Computed values

Crystal & Symmetry & Method & Result \\
\hline
SrAg2Ge2 & I4/mmm & r²SCAN & distance between nearest germanium atoms 2.45 Å; shortest Ag–Ge distance 2.67 Å; shortest Sr–Ge distance 3.39 Å \\
Zn$_3$AuBa$_2$ & Fmmm & r²SCAN & plasma frequency 4.14 eV; root-mean-square Fermi velocity 5.79 ×10⁵ m/s; ρλ 18.1 ×10⁻¹⁶ Ω m²; smallest principal plasma frequency 3.80 eV; largest principal plasma frequency 4.35 eV; product of resistivity and electron mean free path along the most favourable axis 17.8 ×10⁻¹⁶ Ω m² \\